Computed values

HSE06 on r²SCAN geometries gives an O atom (bonded to 1 In, 2 Ga and 1 Zn; to 1 In, 1 Ga and 1 Zn without the defect; 2.81 Å from the defect) at interstitial H (charge -1; as a hydroxyl; nearest metals Zn at 2.3 Å, Ga at 2.3 Å, Ga at 2.5 Å, Ga at 2.6 Å and Zn at 2.9 Å) in InGaZnO4 in the amorphous phase (remark: such values missed their lab check; a learned potential made the glass; it may ionize in a larger cell; metals trap two of the electrons, and in HSE06 such forms are almost never as stable as charge +1) a C_Q(¹⁷O) of -2.09 MHz.

TASK predicts that an H atom in an interstitial position near the boundary between monoclinic HfO2(001) and amorphous SiO2 (d = 0.5 Å from interface 1 into a-SiO2, bonding: 1 O (q = +1), 2 Hf (q = -1)) (remark: one site in one model; the H stays a proton, with its electrons on the stack's own atoms; its depth differs with its charge; the same calculation in HSE06 missed its lab check) has an effective U for charge state 0 of -2.68 eV.

LAK with a full core hole on r²SCAN geometries gives an O atom (neighbours Ga at 1.85 Å (which has 4 O), In at 2.14 Å (4 O), Zn at 2.14 Å (4 O), Zn at 2.16 Å (5 O); 2.4 Å from the defect) at an O vacancy (charge +2; the missing O was bonded to 1 In, 1 Ga and 2 Zn; nearest metals In at 2.4 Å, Zn at 2.5 Å, Zn at 2.8 Å, Ga at 3.0 Å and Ga at 3.3 Å) in amorphous mixed oxide of indium, gallium and zinc in the atomic proportions 1:3:2 (1 eV broadening, energies calibrated against the measured ZnO peak) (remark: such values missed their lab check; a learned potential made the glass) an O K-edge absorption threshold (taken at a cross-section of 0.25 Mb) of 532.26 eV, an O K-edge XAS centroid (528–548 eV) of 538.27 eV, a X-ray absorption peak energy Ep (O K edge, 1st of 4 peaks) of 533.9 eV, an absorption peak position E_peak at the O K edge (peak 2 of 4) of 536.2 eV, an O K-edge absorption peak energy (3rd of 4 peaks) of 543.4 eV and a 4th peak energy in O K-XANES (of 4 peaks) of 546.6 eV.

PBEsol on HSE06 geometries predicts that F on C's site in C (Fd-3m) (charge -1, spin 1, about C3v symmetry, nucleus: C with 4 C at 1.54 to 1.56 Å, 2.56 Å from the atom with the most spin, mean of 6 alike) has a ¹³C Fermi contact term a of 4.71 MHz, an axial component b of the carbon-13 hyperfine tensor (A∥ = a + 2b) of 0.61 MHz and a net spin within the atom's Voronoi cell of 0.007 electrons.

ωB97X-D3(BJ) predicts that gaseous Ta(tBu)F4 (name: (tert-butyl)tetrafluorotantalum) has a max. bond angle F-Ta-F of 172 degrees.

r²SCAN+rVV10 predicts that tetrakis(ethylmethylamido)hafnium adsorbed on a full inhibitor layer of acetic acid (bound by AcOH + OH* → C2H3O2* + H2O; 3.4 per nm²) on a-SiO2 (4.1 OH/nm²) (slab cell with a surface area of 1.45 nm²) (remark: one patch of a glass that a learned potential made; the slab has a lower form) has a shortest hafnium–oxygen distance, from the molecule to an inhibitor of 2.36 Å, a Hf height of the precursor above the pristine layer's top heavy atom of 0.8 Å and a net Bader charge on the adsorbed molecule of 0.06 e.

LDA on r²SCAN geometries predicts that the extrinsic stacking fault (ESF) on (0001) in BeO (#186) has a fault-induced potential step ΔV (electron potential energy), crossing towards the cation face of -0.407 eV.

LDA predicts that (Ca, Ti) co-doped layered hexagonal AlN with 16.7% Ca and 16.7% Ti on the cation sites, layers held flat (σ = 0, single SQS configuration, Al32Ca8Ti8N48) (remark: not checked against measurements) has a total energy relative to the wurtzite structure of 115.3 meV per formula unit.

PBEsol ΔSCF on r²SCAN+rVV10 geometries gives a Cl atom (bonded to Ir of the surface) of reacted PCl3 (split into Cl2P (on Ir and O) and Cl (on Ir)) on Ir(111), with a quarter layer of O in fcc hollows (2×2) (coverage 0.98 per nm²) (remark: not checked against measurements; other products may be lower) a Cl 2p3/2 core-electron binding energy shift (ΔCEBE) relative to Cl bound to P in an isolated PCl3 molecule once the adsorbate-free substrate's work function is added of -3.58 eV.

scalar-relativistic LDA gives a two-atom system of uncharged Nb and I in free space (lowest-lying state found, classical elastic scattering, repulsive part of the interaction, vs. relative kinetic energy) (remark: not checked against measurements) a momentum-transfer cross section at 100 eV of 5.62 Å², a momentum-transfer cross section at 300 eV of 3.52 Å², a momentum-transfer cross section at 1000 eV of 1.91 Å² and a momentum-transfer cross section at 3000 eV of 1.03 Å².

HSE06-D3(BJ)//r²SCAN+rVV10 predicts that the reaction [C2H3O2]* + Ru(EtCp)2 → EtCp* + [C2H3O2]Ru(EtCp)* (Ru(EtCp)2 = bis(ethylcyclopentadienyl)ruthenium) at a full inhibitor layer of acetic acid (bound by AcOH + OH* → C2H3O2* + H2O; 5.6 per nm²), less one molecule per cell, on Cu2O(100) with 5.6 bridging OH per nm² (a model of copper's native oxide) (1.43 nm² cell) (remark: not checked against measurements; from a constrained structure, not a true saddle; the constraint may raise the top) has an ETS − E(separated reactants) of 3.10 eV and an activation barrier from the adsorbed state of 3.90 eV.

r²SCAN-D4//PBE0-D3(BJ) predicts that the gas-phase reaction ZnCl(NHEt) → ZnHCl + HN=CHMe (remark: not checked against measurements) has a 298 K reaction enthalpy of 92.0 kJ mol⁻¹.

rev-vdW-DF2 gives the elementary step Al(CH3O)I* + * → Al(CH3O)* + I* on Al3Ta(110) with Al termination (remark: this method puts whole depositions too far uphill) a reaction energy for separately adsorbed reactants and products of 0.62 eV.

scalar-relativistic Hartree-Fock gives a two-atom system of uncharged Fe and Bi in free space (lowest electronic state found, relative to the separated-atom limit) (remark: not checked against measurements) a pair potential V(r) at r = 0.35 Å of 7737.4 eV, a pair potential V(r) at r = 0.4 Å of 5296.8 eV, a pair potential V(r) at r = 0.45 Å of 3756.0 eV, a pair potential V(r) at r = 0.5 Å of 2724.1 eV, a pair potential V(r) at r = 0.6 Å of 1466.4 eV and a pair potential V(r) at r = 0.7 Å of 826.8 eV.

r²SCAN with semicore states predicts that a Zn atom (bonded to 4 O at 1.92 to 2.29 Å) in amorphous mixed oxide of indium, gallium and zinc in the atomic proportions 1:4:1 (melt-quench model no. 1, without defects) (remark: such values missed their lab check; a learned potential made the glass) has a ⁶⁷Zn NMR quadrupolar coupling parameter C_Q of 34.8 MHz.

RPBE on rescaled rev-vdW-DF2 geometries gives a single Al dopant replacing a host atom 5.4 Å under the Cu(100) surface (remark: the same calculation in rev-vdW-DF2 missed its lab check on pure metals) an E_f(Al_Cu) with respect to solid Al and Cu of -0.69 eV.

r2SCAN gives a Mo atom (bonded to 1 O at 2.27 Å, 8 Mo at 2.61 to 3.21 Å and 1 Al at 2.78 Å; in the electrode's outer plane) in a stack of amorphous Al2O3 MIM capacitor with Mo(110) electrodes (remark: one small model of the interface; the stack has a lower, rebuilt form) a ground-state Bader charge of Mo of 0.06 e.

PBE0-D3(BJ) on r²SCAN+rVV10 geometries gives the reaction Si-C + H2O → Si-OH + H-C of one molecule with one Si-C bond in amorphous hydrogenated silicon carbide (a-SiC:H) containing 42 at.% hydrogen (Si40C44H60 model) (at one 1.9 Å bond chosen for a low-lying TS, where the attacked Si has 4 C neighbors and the leaving C has 4 Si, at 86°, 121° and 122° to the bond) (remark: barely checked against measurements; the glass is a bond-switching model; probably about 0.2 eV too low, to judge by coupled cluster on molecules) a TS energy (relative to the isolated molecule and bare glass) of 1.22 eV and an activation energy relative to the molecule's lowest-energy state next to the bond of 1.47 eV.

r²SCAN+rVV10 predicts that the reaction Si-CH3 + H2S → Si-SH + CH4 of one molecule with one Si-CH3 bond in amorphous organosilicate dielectric (SiCOH) averaging 0.67 methyl groups per silicon atom (simulated as Si27C18O45H54) (one bond chosen for product stability, 1.84 Å long, coordination 3 O + 1 C at the attacked Si and 3 H + 1 Si at the leaving C, angles to the bond at that C 110°, 111°, 111°) (remark: the glass is a bond-switching model) has a ZPE correction to the energy of the reactant complex (relative to the isolated molecule and pristine glass) of 0.04 eV, a zero-point energy correction to the transition-state energy relative to the free gas and the empty glass of 0.02 eV and a ZPE-corrected minus uncorrected reaction energy (relative to the free gas and the empty glass, by-product released to the gas phase) of 0.08 eV.

r2SCAN predicts that a Ga atom (neighbours O at 1.92, 1.96, 1.98, 2.00, 2.00 and 2.05 Å; nearest metal Ga at 2.86 Å; 4.53 Å from the defect) at an O vacancy (charge +1; the missing O was bonded to 2 In and 1 Ga; nearest metals Ga at 1.9 Å, In at 2.1 Å, In at 2.7 Å, Ga at 3.5 Å and Ga at 3.5 Å) in amorphous In-Ga-O with In:Ga = 1:2 (remark: not checked against measurements; a learned potential made the glass; this method's Ga and In couplings were 30 to 70% too small in two measured radicals; the isotropic part lacks core polarization; this form is never the stable one in HSE06) has a Ga-69 isotropic HFCC of 29.8 MHz, a ⁶⁹Ga hyperfine tensor eigenvalue closest to zero of 28.9 MHz, a principal value of A(⁶⁹Ga) with the second-largest magnitude of 29.0 MHz and a largest-magnitude principal value of the ⁶⁹Ga hyperfine tensor of 31.6 MHz.

optB88-vdW//rev-vdW-DF2 predicts that the reaction SiClI* → SiI* + Cl* on Ni-terminated δ-Ni2Si(100) (axes b < a < c) (remark: the same calculation in rev-vdW-DF2 missed its lab check; an adsorbate has partly split) has an activation barrier relative to the adsorbed reactant of 0.70 eV.

r²SCAN ΔSCF on r²SCAN+rVV10 geometries predicts that a Cl atom (in Cl4Si2; bonded to Si, and to Ru of the surface; Cl-Si 2.21 Å, Cl-surface Ru 2.53 Å) of reacted Si2Cl6 (split into Cl4Si2 (on O and Ru) and 2 × Cl (on Ru)) on O-precovered Ru(0001) (0.25 ML, hcp sites, 2×2) (θ = 0.99 nm⁻²) (remark: its lab check passed, but had no case like this; other products may be lower) has a Cl 2p3/2 core-level binding energy relative to EF (calibrated against one experimental peak) of 198.85 eV.

HSE06 on r²SCAN geometries gives Sn-substituted GaAs (F-43m, Ga-site dopant fraction 6.25%, dopant concentration 1.4×10²¹ cm⁻³) (periodic neutral impurities, r2SCAN lattice of the undoped host, spin-orbit coupling neglected) (remark: this method missed its lab check; the sampled k-points may miss some valleys) an electron effective mass from the plasma frequency of 0.236 mₑ and an unscreened Drude plasma energy of 2.83 eV.

transition-state theory on optB88-vdW//r²SCAN+rVV10 gives the reaction Si-H* + RuCp2 → Si-Ru(C5H5)* + CpH (RuCp2 = bis(cyclopentadienyl)ruthenium) on 4H-SiC(0001) with 1 ML of H (one atop each surface Si) (0.98 nm² periodic slab, gas held at 10 Pa) (remark: r2SCAN+rVV10 missed its lab check on sticking probabilities; a higher saddle may lie on the way; on the hexagonally stacked one of this polytype's two terraces) a log10 of the net rate per site in s⁻¹ at 150 °C, ignoring competing reactions of -28.8, a log10 of the net rate per site in s⁻¹ at 250 °C, ignoring competing reactions of -23.1, a log10 of the net rate per site in s⁻¹ at 350 °C, ignoring competing reactions of -19.3 and a log10 of the net rate per site in s⁻¹ at 450 °C, ignoring competing reactions of -16.4.